Computed values

DFT-r2SCAN gives an O atom (of a hydroxyl; neighbours Ga at 1.90 Å (which has 4 O), In at 2.32 Å (6 O); H at 0.982 Å; 0.98 Å from the defect) at interstitial H (charge -1; as a hydroxyl; nearest metals Ga at 2.4 Å, Zn at 2.6 Å, In at 2.8 Å, Ga at 3.1 Å and Zn at 3.3 Å) in non-crystalline InGaZnO$_4$ (remark: not checked against measurements; a learned potential made the glass; metals trap two of the electrons, and in HSE06 such forms are almost never as stable as charge +1; includes a lasting rearrangement of the glass; without the cell's charged background, about 0.2 eV higher per unit of positive charge; with the core hole its sign may differ) an initial-state O 1s core-level binding energy shift relative to the O average in the defect-free film of 0.59 eV and a change in the atom's initial-state O 1s binding energy on introducing the defect of 0.35 eV.